crystal; space group; system; method; remark; result; experimental value
Sc₄Ga₃Si; Pmm2, No. 25; neutral Vac_Sc (next to 3 Ga and 4 Si), calculated in a cell of 32 atoms; HSE12s; -; density of electronic states g(E) within roughly 0.4 eV on either side of the Fermi level 0.539 states/eV per atom; -
FeNiGa₆; Pmn2₁, No. 31; -; r²SCAN; doubtful: it includes the strain energy of another functional's geometry; heat of formation -0.15 eV per atom; -
Ga₃AlN₃P; R3m, No. 160; C_N, site fraction 1/12; r²SCAN; -; "total spin moment ms of the cell 1 μ_B; largest local spin magnetic moment μ_spin 0.375 μ_B"; -
YInSn; P3m1; (11-20) surface, 11.4 Å film; r²SCAN; -; density of electronic states g(E) within roughly 0.2 eV on either side of the Fermi level 0.592 states/eV per atom; -
zinc-blende ZnSe; -; Ir_Zn, site fraction 1/16; r²SCAN; -; "computed largest energy gap near the Fermi level 0.949 eV; computed energy gap between occupied and unoccupied states 0.949 eV"; undoped ZnSe (zincblende, F-43m): band gap 2.7 eV (298 K)
La₂Rh₂Pd(100) surface; P4/mbm, No. 127; film thickness 11.0 Å; r²SCAN-L; -; work function Φ 3.07 eV; -
Co₂GaGe₂(0001) surface; P3̄m1, No. 164; film thickness 18.9 Å; HSE; -; density of electronic states g(E) within roughly 0.2 eV on either side of the Fermi level 0.231 states/eV per atom; -
Cs2InBiI6; R-3; (10-10) surface, 10.2 Å film; PBEsol+D3; -; computed minimum direct energy gap 1.201 eV; -